Simulation summary

* initially bare amorphous Al2O3, after adsorbing 2.7 HBr per nm², 1.11 nm² cell: HSE06//r2SCAN+rVV10 (remark: a rebuilt layer, which a real surface needn't reach; one patch of a glass that a learned potential made) change in the vacuum level from the unmodified surface, with potentials aligned deep in the slab 0.04 eV
* S substituted for one Si atom 0.3 Å below the Si-terminated C49-TiSi2(021) surface, a < c < b, off-site S after relaxation: BEEF-vdW on rescaled rev-vdW-DF2 geometries (remark: the same calculation in rev-vdW-DF2 missed its lab check on pure metals; the real surface would probably be partly covered by its own adatoms) energy to replace one silicon atom with sulfur, using gaseous H2S minus H2 as the source and solid silicon as the sink -1.51 eV, E_segr from a like site at 5.1 Å depth to this site (negative if exothermic) -2.20 eV
* amorphous InZnO_x (In/Zn = 1/2), Zn atom (bonded to 4 O at 1.90 to 2.20 Å), melt-quench model no. 3, without defects: HSE06 on r2SCAN geometries (remark: such values missed their lab check; a learned potential made the glass) ⁶⁷Zn quadrupole coupling constant (C_Q) -27.3 MHz
* oxidative addition Rh(acac)(cod)(g) + CH3OH(g) → RhH(CH3O)(acac)(cod)(g), acac: acetylacetonate, cod: 1,5-cyclooctadiene: PW6B95-D3(BJ)//ωB97X-D3(BJ) (remark: the same calculation in ωB97M-V missed its lab check on activation energies) enthalpy barrier at 298 K with respect to the free reactants on the singlet potential energy surface 166.0 kJ/mol
* HfCl4(AsH3) → HfCl3(AsH3) + Cl (gas phase): CCSD(T)//ωB97X-D3(BJ) (remark: not checked against measurements) ΔE_diss(0 K) 5.12 eV
* gaseous Pt(acac), name: (acetylacetonato)platinum: binary-encounter-Bethe (BEB) theory on G0W0 levels//ωB97X-D3(BJ) (remark: not checked against measurements) 50 eV total electron ionisation (EI) cross-section 23.1 Å², 70 eV total electron ionisation (EI) cross-section 24.4 Å², 100 eV total electron ionisation (EI) cross-section 23.9 Å², 200 eV total electron ionisation (EI) cross-section 19.3 Å², 500 eV total electron ionisation (EI) cross-section 11.5 Å², 1000 eV total electron ionisation (EI) cross-section 7.04 Å²
* gas-phase dissociative electron attachment e⁻ + SnCl2(OMe2) → SnCl2⁻ + Me2O: CCSD(T)//ωB97X-D3(BJ) (remark: not checked against measurements) thermodynamic energy threshold E_thr at 0 K -0.80 eV
* clean gold (111) surface, ordered monolayer of the carboxylic acid C7H6O2 (R-COOH → RCOO* + ½ H2, R = phenyl), 3.92 molecules per square nanometre, with 2 in the computational cell: BEEF-vdW on rev-vdW-DF2 geometries (remark: not checked against measurements; without the herringbone reconstruction) energy of reaction per attached molecule starting from the unfunctionalised substrate and the gas (negative if downhill) 0.35 eV, work function of the surface without the monolayer 5.39 eV
* MoCl5 adsorbed on fluorinated wurtzite ZnO(10-10), with 11.9 F per nm², coverage 0.75 per nm², reacted: split into MoCl4 (on O and Zn) and Cl (on Zn), 1 Mo-Cl bond opened: rev-vdW-DF2//r2SCAN+rVV10 (remark: not checked against measurements; the surface is metastable, as it has a lower form; other products may be lower) ΔE_ads, reactive, from the gas phase (exothermic < 0) -2.09 eV
* initially bare rutile TiO2(110), after replacing 3.5 O per nm² by S, simulation cell with a 1.15 nm² cross-section parallel to the surface: r2SCAN+rVV10 (remark: sensitive to the slab's thickness) ⟨q_Bader⟩, added S, CN_Ti = 3 -0.93 e, r(S-Ti), average bond length for added S atoms bonded to 3 Ti 2.445 Å
* amorphous GaZnO_x (Ga/Zn = 1/2), O atom (bonded to 1 Ga and 3 Zn; 2.96 Å from the defect) at an O vacancy (charge +2; the missing O was bonded to 1 Ga and 2 Zn; nearest metals Zn at 2.3 Å, Zn at 2.6 Å, Ga at 2.9 Å, Zn at 3.1 Å and Zn at 3.1 Å): r2SCAN (remark: such values missed their lab check; a learned potential made the glass) ¹⁷O quadrupolar coupling constant C_Q -1.82 MHz, electric field gradient asymmetry parameter 0.87
* CH3CH2OH adsorbed on Ru(0001) precovered with 1.3 hfac per nm², 1.59 nm² cell, hfac: hexafluoroacetylacetonate: r2SCAN+rVV10//rev-vdW-DF2 (remark: the same calculation in rev-vdW-DF2 missed its lab check on clean surfaces) binding energy to the surface (negative if bound) -1.50 eV
* clean copper (100) surface, ordered monolayer of the phosphonic acid C12H24F3O3P (R-PO(OH)2 → RPO3H* + ½ H2, R = 12,12,12-trifluorododecyl), 3.16 molecules per square nanometre, with 1 in the computational cell: r2SCAN+rVV10 on rev-vdW-DF2 geometries (remark: not checked against measurements) energy of reaction per attached molecule starting from the unfunctionalised substrate and the gas (negative if downhill) -2.84 eV, work function of the surface without the monolayer 4.66 eV
* rock-salt MgO, B_{Mg}-Na_{Mg} complex, charge +1, spin 1/2, about C1 symmetry, nucleus: Na with 6 O at 2.20 to 2.28 Å, part of the defect, 2.27 Å from the atom with the most spin: DD-PBE0 on HSE06 geometries (remark: the isotropic part lacks core polarization) isotropic part of the sodium-23 hyperfine tensor -1.60 MHz, ²³Na dipolar hyperfine coupling T (A∥ = a_iso + 2T) 2.62 MHz
* V_Si defect in the near-interface region of SiO2-on-Si0.75Ge0.25(001) with Si0.75Ge0.25 pseudomorphically strained to Si, Si0.75Ge0.25 side, 7.8 Å from interface 1, Ge_1Si_3 site, E_F at Si0.75Ge0.25 VBM, Si chemical potential from Si: HSE06 (remark: one site in one model; not checked against measurements) defect formation energy in charge state +2 4.21 eV, defect formation energy in charge state +1 3.82 eV, defect formation energy in charge state 0 3.66 eV, defect formation energy in charge state -1 4.11 eV, defect formation energy in charge state -2 4.82 eV
* alpha-cristobalite SiO2 (101) surface carrying 4.9 × 10¹⁴ single silanols/cm², band of the O-H stretch of hydrogen-bonded OH bonded to Si (the higher in wavenumber of 2 such; one mode per cell) at the reacting site after the step Si-O-H* + HfCl4 → Si-O-HfCl3* + HCl (earlier: SiCl4 binds at O-H and loses Cl as HCl, then H2O replaces the grafted group's Cl with OH, releasing HCl (three times)), cell covering 1.6 square nanometres: rev-vdW-DF2 (remark: the product may have lower forms) bond length averaged over the stretching bonds 0.987 Å
* cubic In2O3, Zn_{In}-F_{i} complex, charge -1, spin 1/2, on the In site with 6 O at a mean 2.18 Å, about C1 symmetry, nucleus: F with 2 In at 2.13 to 2.15 Å and 1 O at 2.34 Å, part of the defect, 2.34 Å from the atom with the most spin: DD-PBE0 on HSE06 geometries isotropic part of the fluorine-19 hyperfine coupling 111 MHz, ¹⁹F axial hyperfine parameter (A∥ − a_iso)/2 105 MHz, Voronoi spin population of the atom 0.050 electrons
* NiCl2 adsorbed on Ni/Si-terminated NiSi(111) precovered with 3.5 N(CH3)2 per nm², 1.16 nm² cell: optB88-vdW//rev-vdW-DF2 (remark: the same calculation in rev-vdW-DF2 missed its lab check on clean surfaces; the layer rearranges into a higher form than its reference, and a lower one may exist; it may split as it lands) binding energy to the surface (negative if bound) -3.31 eV, change in adsorption energy relative to the clean surface (positive = weaker binding) 0.72 eV
* an O vacancy with added NH near the interface of amorphous La2O3 on amorphous SiO2, 0.5 Å into the amorphous La2O3 from interface 1: r2SCAN (remark: one site in one model; the glass itself may hold the carrier; the passivant doesn't stay bonded at the defect; includes a wider rearrangement of the stack; involves a charge at which the stack's own anions bond to each other; an unsure charge correction; its depth differs with its charge; the same calculation in HSE06 missed its lab check) ε(+5/+3) − E_VBM, a-La2O3 0.86 eV
* formation of the neutral complex [VO(C2H6O7P2)(H2O)3] from [VO(H2O)5]²⁺ and C2H6O7P2²⁻ with release of 2 H2O in aqueous solution, ligand, in any protonation state: 1-hydroxyethane-1,1-diphosphonate: ωB97M-V/SMD//B3LYP-D4 with no outer waters (remark: this method missed its lab check; the method's mean absolute error on like measurements is 9.3 log units) decadic logarithm of the complexation constant at 25 °C 19.8, Δ_rG° at 25 °C -112.9 kJ/mol
* amorphous InGaZnO_x (In/Ga/Zn molar ratio 2/1/2), O atom (neighbours Zn at 1.99 Å (which has 5 O), In at 2.18 Å (5 O), In at 2.24 Å (5 O), In at 2.26 Å (6 O)), melt-quench model no. 6, without defects: HSE06 ΔSCF on r2SCAN geometries (remark: not checked against measurements; a learned potential made the glass) oxygen 1s core-level binding energy minus its mean value in the film without defects -0.10 eV
* 3R-MoS2, Ag_{i} center, optimal growth conditions for doping, Ag at 0 eV on a chemical-potential scale where the pure element is 0: r2SCAN+rVV10 with HSE06 band edges (remark: a lower state may be missing; not checked against measurements) E_f(q = +1, E_F = E_VBM) 1.06 eV, formation energy ΔE_f with the Fermi level at the center of the bandgap 1.77 eV
* amorphous InGaO_x (In/Ga = 1/2), O atom (bonded to 3 In and 1 Ga; 3.18 Å from the defect) at interstitial H (charge -1; as H on metal; nearest metals Ga at 1.6 Å, Ga at 2.0 Å, Ga at 2.9 Å, Ga at 3.0 Å and In at 3.1 Å): HSE06 on r2SCAN geometries (remark: such values missed their lab check; a learned potential made the glass; usually not the lowest form at this charge; the sign means little, as η is near 1) ¹⁷O quadrupolar coupling constant C_Q 2.25 MHz
* Ti migration along the Σ5 (310)[001] symmetric tilt grain boundary in fcc Ir: RPBE (remark: the same calculation in r2SCAN missed its lab check) energy barrier for migration along [001] of the pair formed by Ti on an Ir site and an Ir vacancy 1.60 eV, energy barrier for migration along [1-30] of the pair formed by Ti on an Ir site and an Ir vacancy 1.94 eV, titanium interstitial or interstitialcy migration barrier in the [001] direction 0.92 eV